compound; space group; case; method; result
monoclinic zirconium(IV) oxide; -; Cl_O, 0 charge state, spin-1/2, at the O site with 3 Zr neighbors at an average distance of 2.09 Å, near-C1 symmetry; hybrid DFT (HSE06); "N↑ − N↓ summed over all Cl atoms 0.01 electrons; N↑ − N↓ summed over all O atoms 0.28 electrons; N↑ − N↓ summed over all Zr atoms 0.71 electrons"
diamond cubic elemental silicon; Fd-3m; Clᵢ–S_Si, 0 charge state, S = 1/2, symmetry close to Cs; r²SCAN on HSE06 geometries; "N↑ − N↓ summed over all Cl atoms 0.03 electrons; N↑ − N↓ summed over all S atoms 0.02 electrons; N↑ − N↓ summed over all Si atoms 0.95 electrons"